Crystal; Space group; Case; Method; Remark; Surface energy σ [J/m2]; experiment
AgInSSe; R3m; (11-20) surface, 7.7 Å film; PBEsol; -; 0.25; -
BiF3; Pnma; (010) surface, 10.8 Å film; PBE+D3; doubtful: it includes the strain energy of another functional's geometry; 0.52; -
MgHgZn2O4; P3m1; (11-20) surface, 6.7 Å film; r2SCAN; doubtful: it includes the strain energy of another functional's geometry; 0.84; -
Si₃CGe₂; I4̄m2; (100)-oriented surface, film thickness 7.2 Å; LDA; -; 1.10; -
B₄N₃P; Cm; (010)-oriented surface, film thickness 6.8 Å; LAK; doubtful: it includes the strain energy of another functional's geometry; 0.95; -
SnGeO₄; P4̄2₁m; (100)-oriented surface, film thickness 4.6 Å; rigid-ion Morse (force field); -; 1.91; -
zinc-blende gallium(III) nitride; F4̄3m; (110)-oriented surface, film thickness 6.4 Å; vdW-DF-cx; doubtful: it includes the strain energy of another functional's geometry; 2.02; -
AlInSc₂N₄; R3̄m; (112̄0)-oriented surface, film thickness 7.9 Å; r2SCAN; -; 2.43; -
zinc-blende InP; F-43m; (110) surface, 16.8 Å film; PBEsol+D3(BJ); doubtful: it includes the strain energy of another functional's geometry; 0.91; surface energy 0.86 J/m² ((110) face, fracture surface energy)
PdPtSbSn; P3m1; (112̄0)-oriented surface, film thickness 4.1 Å; PBEsol; -; 0.81; -
Zr₃C₂N; P6₃22; (101̄0)-oriented surface, film thickness 4.9 Å; PET-OMat-S (machine-learned potential); -; 2.36; -
SnLiMg; F4̄3m; (110)-oriented surface, film thickness 9.0 Å; PBEsol; -; 0.48; -
chalcopyrite copper gallium disulfide; I4̄2d; (110)-oriented surface, film thickness 5.7 Å; PBE; -; 0.41; -
Pb2SnS2Se; P3m1; (11-20) surface, 6.4 Å film; r2SCAN; doubtful: it includes the strain energy of another functional's geometry; 0.45; -
LISe; Pna2₁; (010)-oriented surface, film thickness 8.6 Å; r2SCAN+rVV10; -; 0.52; -
Hg₅S₂Se₂Te; Imm2; (100)-oriented surface, film thickness 4.3 Å; PBE; doubtful: it includes the strain energy of another functional's geometry; 0.08; -